Simulation summary

bare Ru(0001) slab, tetrakis(dimethylamido)hafnium adsorbed on a full inhibitor layer of C6H6 (bound by C6H6 → C6H6*; 2.5 per nm²), less one molecule per cell,, surface cell area 1.57 nm² / optB88-vdW//r2SCAN+rVV10 (remark: not checked against measurements; the inhibitors move aside, over an unknown barrier) / E_ads of the molecule (negative = bound) -0.96 eV
the aqueous equilibrium [ZrF2(H2O)6]²⁺ + F⁻ ⇌ [ZrF3(H2O)5]⁺ + H2O / ωB97M-V/SMD//B3LYP-D4 with 12 explicit outer waters plus a DLPNO-CCSD(T) correction found without them (remark: the same calculation in ωB97M-V/SMD missed its lab check; the method's mean absolute error on like measurements is 2.3 log units) / log10 of the association constant at 25 °C 4.6
dissociative ionization of gaseous CdH by electron impact to give Cd + H⁺ + 2 e⁻ / CCSD(T)//ωB97X-D3(BJ) (remark: not checked against measurements) / minimum energy thermochemically required for the reaction at 0 K 14.26 eV
SiO2(101) surface (α-cristobalite) bearing 4.9 OH/nm² as single silanols, reaction Hf-O-H* + TiCl4 → Hf-O-TiCl3* + HCl (next cycle's ligand exchange; following O-H* + HfCl4 → O-HfCl3* + HCl and then O-HfCl3* + H2O → O-HfCl2(OH)* + HCl and then O-HfCl2(OH)* + H2O → O-HfCl(OH)2* + HCl and then O-HfCl(OH)2* + H2O → O-Hf(OH)3* + HCl; the grafted Hf is bonded to one O and one OH of the surface), 1.63 nm² supercell / r2SCAN+rVV10 (remark: other bonds change too) / zero-point correction to the activation barrier, from the start of the path -0.14 eV / zero-point vibrational contribution to the energy of the activated complex, relative to the separated reactants -0.10 eV / zero-point energy correction to the reaction energy from the separated reactants to the separated products -0.11 eV
NiAs-type IrSn [P6_3/mmc, no. 194], (10-11) surface orientation, [-12-10] transport direction, no grain boundaries, purely diffuse surface scattering / r2SCAN + a Boltzmann size-effect model (remark: not checked against measurements; its bulk resistivity comes from a calculation that missed its lab check) / 295 K resistivity of a square nanowire, 5 nm × 5 nm cross-section 29.3 μΩ-cm / 295 K resistivity of a square nanowire, 10 nm × 10 nm cross-section 18.3 μΩ-cm / 295 K resistivity of a square nanowire, 20 nm × 20 nm cross-section 12.8 μΩ-cm
thiophene adsorbed on Co(0001), with a full layer of H in fcc hollows, coverage 1.19 per nm², reacted: C4H6S (with H2 from the surface, on Co) / vdW-DF2 (remark: not checked against measurements; other products may be lower) / reactive adsorption energy E_ads vs. gas-phase adsorbate (more negative = stronger binding) -0.63 eV
aqueous reaction Al(OH)2(H2O)-OSi(OH)3 + HF (Al–O cleavage, Al silicate cluster model), 3 additional explicit H₂O, etchant at 1 mol L⁻¹, path starting with binding of the new group at the metal center / ωB97M-V/SMD//B3LYP-D4 (remark: this method missed its lab check; the change with temperature is unreliable; the metal has fewer neighbors than in many solids, so may react far more easily than its film; the metal may hold too few waters; ωB97M-V's barriers on metals are below measured ones; forms with a further bridge, which can be much lower, were left out) / maximum Gibbs energy rise from the reactants or any minimum to a later transition state at 80 °C 42.6 kJ/mol / log10 k (Eyring, per bond, k in s⁻¹, 80 °C, 1 M etchant) 6.6
gas-phase dissociation Ta(NtBu)F2⁺ → TaF2 + NtBu⁺ (rearranged) / ωB97M-V//ωB97X-D3(BJ) (remark: not checked against measurements; a ground state's spin is unsure) / dissociation energy D_0 4.05 eV
gas-phase reaction HCOOH → H2O + CO / ωB97M(2)//PBE0-D3(BJ) (remark: the same calculation in ωB97M-V missed its lab check on main-group barriers) / ΔH‡_298 (single step) 278.6 kJ/mol
CaSi [Cmcm, no. 63], point defect V_Ca / RPBE + defect scattering theory (remark: not checked against measurements) / Δρ0,avg/c in the dilute limit 28.5 μΩ cm per at.%
PtSi [Pnma, no. 62], anti-site disordering, degree of long-range order η = 0.50, 1 for perfect order, 0 for a random alloy / PBEsol (remark: the perfect host distorts too; part may come from the host's own distortion; the lattice partly rebuilt itself on relaxing; a cell changed shape, which a film might not allow; not fully relaxed) / RMS atomic displacement from lattice sites 0.83 Å / largest principal strain against the perfect crystal at equal volume (in any cell, uncertain by up to 2 points) 7.9 %
clean TiN(100) slab, C atom (bonded to 2 H and 2 C; one of 2 alike) of intact adsorbed trimethyl(pyrrolidino)silane, surface coverage 0.86 nm⁻² / PBEsol ΔSCF on r2SCAN+rVV10 geometries (remark: its lab check passed, but had no case like this; the hole is probably overscreened in this small cell) / C 1s binding energy (referenced to the Fermi level, calibrated to one measured line) 286.38 eV
gaseous Co(tmeda)Cl2, 10 Pa in 100 Pa of N2, tmeda: tetramethylethylenediamine / unimolecular rate theory on PBE0-D3(BJ) (remark: the same calculation in ωB97M-V missed its lab check on main-group rates) / log10 of the upper limit to the total single-step unimolecular decomposition rate in s⁻¹ at 100 °C -10.7 / log10 of the upper limit to the total single-step unimolecular decomposition rate in s⁻¹ at 200 °C -4.5 / log10 of the upper limit to the total single-step unimolecular decomposition rate in s⁻¹ at 300 °C -0.5 / log10 of the upper limit to the total single-step unimolecular decomposition rate in s⁻¹ at 400 °C 2.3 / temperature for an upper-limit total one-step unimolecular decomposition rate of 0.01 s⁻¹ 260 °C
a-InGaZnO4 cooled at a rate of 270 × 10¹² K/s, O atom (bonded to 2 In and 1 Zn at 2.05 to 2.14 Å), sample 4, generated by quenching, no defect introduced / HSE06 on r2SCAN geometries (remark: such values missed their lab check; a learned potential made the glass) / C_Q (e²qQ/h) of ¹⁷O 4.97 MHz
antipolar Pbca ZrO2 (100) slab in vacuum (3 cation layers), clean slab, indexed to a 10.1 × 5.3 × 5.1 Å bulk cell / r2SCAN+rVV10 (remark: not checked against measurements; it may have no barrier to the lower form; only metastable) / surface energy σ (mean of both faces) 2.4 J m-2 / energy above the bulk monoclinic (P21/c) polymorph 1360.8 meV per cation / ΔE above the lowest-energy configuration found for the same film 397 meV per cation / absolute electrostatic potential energy difference between the vacuum regions on either side of the slab 0.34 eV
Ga2O3(010) (β phase, bare surface), ligand transfer O* + SOCl2 → O-SOCl* + Cl*, which hands Cl to a top Ga atom (originally bonded to 3 O), 1.37 nm² supercell / r2SCAN+rVV10 (remark: not checked against measurements; a barrierless path may exist; the surface is metastable, as it has a lower form) / ΔE‡ relative to the adsorbed state 0.03 eV / transition-state energy relative to the separated reactants -1.32 eV / energy barrier for the back reaction 1.84 eV
amorphous In-Ga-O (In:Ga = 1:5) containing one interstitial O2 molecule, cavity-adjacent position occupied in the 0 charge state by spin-triplet O2, both O atoms uncoordinated by metal / DD-PBE0 (remark: a learned potential made the glass; not checked against measurements, and a related check on crystals missed; one site in one model) / (0/2-) defect level below the bottom of the conduction band 1.22 eV / (0/-) defect level below the bottom of the conduction band 1.38 eV / (-/2-) defect level below the bottom of the conduction band 1.06 eV
amorphous In-Ga-Zn oxide (In:Ga:Zn = 2:2:1), O atom (bonded to 2 In, 1 Ga and 1 Zn; 2.95 Å from the defect) at interstitial H (charge -1; as H on metal; nearest metals In at 1.7 Å, Ga at 2.5 Å, Ga at 2.6 Å, Ga at 3.3 Å and Ga at 3.3 Å) / r2SCAN (remark: such values missed their lab check; a learned potential made the glass; the structure isn't a minimum in HSE06; usually not the lowest form at this charge) / C_Q (e²qQ/h) of ¹⁷O -3.14 MHz / ηQ 0.69
third transition state in the aqueous cleavage of the Si-N bond of Si(NH2)2(OH)-NHSiH3 (a cluster model of silicon nitride) by HF with acetic acid, 3 further explicit waters, etchant at 1 mol/L, its parts already together, associative path; at this point: Si-O forms / B3LYP-D4/C-PCM / Si–N(leaving group) distance 1.738 Å / magnitude of the imaginary wavenumber 73 cm⁻¹ / d(Si–O) of the forming bond 2.398 Å / angle between the forming bond and the leaving-group bond 174 °
lone Bi ad-atom on Cu(111) / r2SCAN+rVV10 (remark: this method missed its lab check on barriers) / lowest hopping diffusion barrier 0.031 eV
AlIr [Pm-3m, no. 221], freestanding 1.06 nm thick membrane with (110) surface orientation, made, slab of 5 atomic layers, ordered N adlayer (7.9 atoms/nm²) on the top surface, 300 K, transport along [001] / PBEsol + non-self-consistent spin-orbit coupling on rescaled r2SCAN geometries (remark: not checked against measurements) / width-normalized ballistic conductance 9.12 G₀/nm / ballistic conductance per unit area 0.668 ×10¹⁵ S/m² / bulk-normalized ballistic conductance per area 2.05 / (σ/τ)/(σ/τ)_bulk at equal constant τ 1.90 / ballistic conductance relative to the clean film along the same crystal direction 0.896
rutile TiO2 with 1 Al for Ti and 1 interstitial Li in 8 formula units, lowest arrangement found, stress-free, space group P1, the ideal rutile cell's axes a ≤ b, single domain at 0 K and fixed strain / PBEsol (remark: the same calculation in r2SCAN+rVV10 missed its lab check; the cell is polar, so this may be a frozen ferroelectric's response; undoped rutile TiO2 comes out much too soft) / lowest principal value of the static dielectric constant κ 51.8 / second-largest principal static dielectric constant 70.0 / max. principal static k-value 118
3C-SiC (F-43m) at a substitutional Te doping level of 4.5×10²⁰/cm³ (0.926% of Si sites), periodically repeated neutral dopants, lattice constants fixed at the undoped r2SCAN values, no SOC / TASK on r2SCAN geometries (remark: not checked against measurements) / ratio of free-electron concentration to dopant concentration 2
aqueous [PdCl2(H2O)2] complex, singlet with a square-planar ligand arrangement / ωB97M-V/SMD//B3LYP-D4 with no outer waters / Pd partial atomic charge (IAO) 0.83 e / average intrinsic atomic orbital (IAO) charge per Cl ligand -0.57 e / IAO charge per coordinated H2O (avg.) 0.16 e / net atomic charge of the most positive H from IAO population analysis 0.445 e
the reaction cyclo[CH(Si)CHCHCHCH]* → (Cp)* + Si* on Si-terminated hexagonal MoSi2(10-11) / rev-vdW-DF2 / dTS(Si-C), breaking bond 2.42 Å / rigid-slab imaginary frequency at the first-order saddle point, given as a positive number 116 cm⁻¹ / Bader charge on the adsorbate in the transition state (net) -0.18 e / zero-point energy correction to the forward activation energy -0.03 eV
MnCl2 + O⁻ channel of DEA to gaseous MnOCl2 / B2GP-PLYP-D3(BJ)//ωB97X-D3(BJ) (remark: not checked against measurements; spin-contaminated) / minimum energy thermochemically required for the reaction at 0 K 0.21 eV
monoclinic HfO2(010) slab contacted on both sides by TiN(001), O atom (bonded to 2 Hf at 1.99 to 2.01 Å and 1 Ti at 2.36 Å; 2.0 Å from the defect's centre; 2.3 Å into the monoclinic HfO2(010) from the electrode's outer plane) at an O vacancy (4.2 Å into the monoclinic HfO2(010) from the electrode's outer plane) in a stack / r2SCAN ΔSCF (remark: atoms' shifts narrowly missed their lab check; one small model of the interface; the stack has a lower, rebuilt form; atoms move off their sites; the shift's zero is unsure by a few tenths of an eV) / O 1s binding energy minus its mean over atoms 3 to 5.5 Å from the metal in monoclinic HfO2(010) without the defect -0.29 eV
a-Al2O3 surface, no adsorbates, reaction Al(OCH3)3* + 3 H* (on O) → Al vacancy holding 3 H + Al(OCH3)3(g) at a top Al atom (originally bonded to 3 O), 1.11 nm² supercell / rev-vdW-DF2//r2SCAN+rVV10 (remark: not checked against measurements; one patch of a glass that a learned potential made) / etch product desorption energy 4.00 eV
saddle point of the gas-phase MoO2Br2 + c-(OSiH2OSiH2OSiH2OSiH2) → MoO2(OSiH2OSiH2OSiH2OSiH2Br)Br reaction, singlet path; second reactant: a molecular model of a siloxane ring of four Si; surface modeled: silica / ωB97X-D3(BJ) / bond-forming Si···Br distance 2.43 Å / Mayer bond order (MBO) of the Si–Br bond being formed 0.69
HfO4Si [I4_1/amd, no. 141], (H_i + Si_Hf) complex, charge -1, C1 symmetry, local vibrational mode: the highest of 4, mainly a stretch of Si-H / RPBE at r2SCAN's lattice / harmonic vibrational frequency 2666 cm⁻¹
protolytic elimination of C2H6 from Ga(C2H5)3 + CH3OH to form Ga(C2H5)2(CH3O) in the gas phase / ωB97X-D3(BJ) / R_Ga–C (reacting bond in reactant 1) 1.98 Å / Ga-C Mayer BO (reacting bond, reactant 1) 1.01 / Hirshfeld charge of Ga in the first reactant 0.50 e / separation between the H and O atoms of the second reactant's reacting bond 0.96 Å / second-reactant Mayer bond order for the H–O bond that undergoes reaction 0.98
gaseous SiHCl2 / ωB97M-V//ωB97X-D3(BJ) / GS spin multiplicity 2